Task: estimate the r2SCAN+rVV10 result for C13H16O (Cc, monoclinic).
Answer: elastic constant (C44) 11.2 GPa, elastic constant (C55) 7.0 GPa, elastic constant (C66) 5.2 GPa, elastic constant (C15) 2.0 GPa, elastic constant (C25) 0.3 GPa and elastic constant (C35) 0.5 GPa